[rev-vdW-DF2] Ru(CH3C(CH2)C(CH2)CH2)(ads) on Ru(10-15): minimum Ru-Ru bond length between adsorbate and surface = 2.49 Å, d_min(C–Ru), adsorbate C to surface Ru = 2.14 Å, Ru–C bond distance in the adsorbate = 2.09 Å, maximum C–C bond distance in the adsorbate = 1.51 Å